Simulation summary

[RPBE] Ge-I, nearest-neighbor P_Ge–In_Ge pair, experimental lattice constants, q = 0, C_3v point group: mean distance from P to 3 Ge neighbours (for the defect's P, 64-site cell, one k-point) = 2.387 Å